DFT results

thortveitite-type indium disilicate by HSE06@PBE → calculated bandgap energy 4.96 eV
PbCd3S4 (space group R3m) by DFT (r2SCAN) → calculated bandgap energy 1.76 eV
tetragonal Cd1 Ni2 O4 (space group I4₁/a) by BLYP → calculated bandgap energy 0.00 eV
cubic Ba2 O6 Sn1 Ti1 (space group Fm3̄m) by PBE+U → calculated bandgap energy 2.51 eV
tetragonal Cd1 Sn1 Te2 (space group P4mm) by SCAN → calculated bandgap energy 0.00 eV
rhombohedral Cl5 K4 Na1 (space group R3̄m), +1.2% biaxial strain parallel to (0001) by DFT-PBE → calculated bandgap energy 4.88 eV
cubic I1 Na1 O6 Sr2 (space group Fm3̄m) by HSE06@PBE → calculated bandgap energy 4.42 eV
monoclinic B5 Ga1 N4 P2 (space group Cm) by DFT (LDA) → calculated bandgap energy 0.78 eV